Computed values

[LAK on r2SCAN geometries] low-density amorphous structure of InGaZnO4 at 4.75 grams per cubic centimetre, Zn atom (bonded to 4 O; 3.65 Å from the defect) at an O vacancy (charge +2; the missing O was bonded to 3 In and 1 Ga; nearest metals In at 2.0 Å, In at 2.2 Å, Ga at 2.4 Å, In at 2.8 Å and Zn at 3.6 Å) (remark: such values missed their lab check; a learned potential made the glass; includes a lasting rearrangement of the glass): ⁶⁷Zn quadrupolar coupling constant C_Q = 28.7 MHz
[r2SCAN on HSE06 geometries] C [Fd-3m, #227], point defect In_C, spin-1/2 defect with charge 0 in a roughly C_3v configuration: total net spin on carbon atoms = 0.93 electrons, total net spin on indium atoms = 0.07 electrons
[ωB97M-V//ωB97X-D3(BJ)] Al(CH3CH)(C2H5)2···OH complex in the exit channel of the gas-phase abstraction reaction between Al(C2H5)3 and atomic oxygen, spin triplet (remark: not checked against measurements): H_rel (298 K, separated reactants as zero) = -289.6 kJ mol⁻¹
[rev-vdW-DF2] RuO4* → RuO3* + O* on a RuSi(110) slab (CsCl type, Ru/Si-terminated) with a preadsorbed Cl coverage of 6.2 nm⁻², in-plane cell area 0.97 nm² (remark: this method missed its lab check on clean surfaces' barriers; the saddle has no imaginary mode on a rigid slab; the surface itself rearranges; the layer rearranges into a higher form than its reference, and a lower one may exist; the search may have missed a lower arrangement of the layer): transition-state energy relative to the gas-phase reactant = -3.72 eV, difference in gas-referenced transition-state energy between the covered and clean surfaces (covered − clean) = 0.14 eV
[r2SCAN+rVV10] 0.8 O atoms nm⁻² on initially bare Si0.5Ge0.5(100) with p(2×2) buckled dimers, surface area of 1.23 nm² per cell (remark: a rebuilt layer, which a real surface needn't reach; one random arrangement of the alloy; this method missed its lab check on level shifts): change in vacuum level on surface modification, aligned to the potential in the slab interior = 0.01 eV
[LAK ΔSCF on r2SCAN geometries] amorphous In-Zn oxide (In:Zn = 2:1), O atom (neighbours Zn at 1.94 Å (which has 4 O), Zn at 1.98 Å (4 O), In at 2.04 Å (5 O); 3.44 Å from the defect) at interstitial H (charge -1; as H on metal; nearest metals Zn at 1.7 Å, In at 1.9 Å, Zn at 2.8 Å, Zn at 3.0 Å and Zn at 3.4 Å) (remark: not checked against measurements; a learned potential made the glass; usually not the lowest form at this charge; includes a lasting rearrangement of the glass; without the cell's charged background, about 0.2 eV higher per unit of positive charge): O 1s XPS binding energy shift vs. the mean over O atoms in the defect-free film = -0.10 eV
[r2SCAN+rVV10] GeAsSe [Pnna, #52], point defect Au_i: Bader charge of the Au atom in charge state +1 = -0.08 e, Bader charge of the Au atom in charge state -1 = 0.01 e
[r2SCAN on HSE06 geometries] wurtzite AlN [P63mc], Ge on Al's site next to Ti on Al's site, charge +1, spin 1/2, about Cs symmetry, nucleus: N with 3 Al at 1.87 to 1.90 Å and 1 Ti at 1.95 Å, 1.95 Å from the atom with the most spin, mean of 2 alike (remark: in a test radical the isotropic part was over 25% off the all-electron value): isotropic ¹⁴N hfcc = -2.67 MHz, dipolar hyperfine coupling T of ¹⁴N (A∥ = A_iso + 2T) = 0.48 MHz